Computed values

## Sr4SbAs [Cmcm]
LDA results
remark: doubtful: it includes the strain energy of another functional's geometry
mixing energy relative to Sr2Sb and Sr2As in the I4/mmm structure: 13.01 meV atom⁻¹

## Sr8Sb3As [Amm2]
rSCAN results
remark: doubtful: it includes the strain energy of another functional's geometry
mixing energy relative to Sr2Sb and Sr2As in the I4/mmm structure: 8.138 meV atom⁻¹